DFT results

Na₂AuSb (Cmcm) by HSEsol -> net magnetization 0.00 μB per atom
Li₂Ag₃Ni₂F₁₀ (I4/mmm) by r²SCAN+U (remark: the magnetic order is undecided) -> net magnetization 0.06 μB per atom